Computed values

Q: What does HSE06 on r²SCAN geometries give for an In atom (bonded to 4 O; to 5 O without the defect; 2.58 Å from the defect) at an O vacancy (charge +2; the missing O was bonded to 1 In, 1 Ga and 1 Zn; nearest metals In at 2.6 Å, Zn at 2.9 Å and Zn at 3.4 Å) in low-density amorphous InGaZnO4 (5.24 g/cm³) (remark: such values missed their lab check, which had only other elements; a learned potential made the glass; includes a lasting rearrangement of the glass)?
A: The ¹¹⁵In quadrupolar coupling constant C_Q is 408 MHz.